formula	space group	case	theory	calculated smallest direct gap [eV]	energy relative to the unstrained cell [meV/atom]	mean in-plane stress, positive in tension [GPa]
ordered Ga0.5Al0.5BP2	Pm, monoclinic	-2.4% biaxial strain in the (100) plane, other dimensions held	DFT-HSE06	1.014	18.38	-8.143